Computed values

interstitial H close to the interface between an h-BN overlayer and monolayer WSe<sub>2</sub>, 3.3 Å into the h-BN from interface 2, bonded to 1 N at charge +1, bonded to 2 B at charge -1 by HSE06+D3(BJ) (remark: one site in one model; shallow levels aren't counted; includes a wider rearrangement of the stack) -> equilibrium charge state at E<sub>F</sub> = E<sub>VBM</sub> of monolayer WSe<sub>2</sub> 1 e, stable charge state with the Fermi level at the conduction band minimum of monolayer WSe<sub>2</sub> -1 e
interstitial H defect in the near-interface region of an amorphous Al<sub>2</sub>O<sub>3</sub>/monolayer WSe<sub>2</sub> stack, 3.3 Å into the amorphous Al2O3 from interface 2, bonded to 1 O at charge +1, bonded to 2 Al at charge -1 by TASK (remark: one site in one model; shallow levels aren't counted; includes a wider rearrangement of the stack) -> equilibrium charge state at E<sub>F</sub> = E<sub>VBM</sub> of monolayer WSe<sub>2</sub> 1 e, stable charge state with the Fermi level at the conduction band minimum of monolayer WSe<sub>2</sub> -1 e
interstitial H defect in the near-interface region of an amorphous HfO<sub>2</sub>/monolayer WSe<sub>2</sub> stack, 5.6 Å into the amorphous HfO2 from interface 2, bonded to 1 O at charge +1, bonded to 3 Hf at charge -1 by HSE06+D3(BJ) (remark: one site in one model; shallow levels aren't counted) -> equilibrium charge state at E<sub>F</sub> = E<sub>VBM</sub> of monolayer WSe<sub>2</sub> 1 e, stable charge state with the Fermi level at the conduction band minimum of monolayer WSe<sub>2</sub> -1 e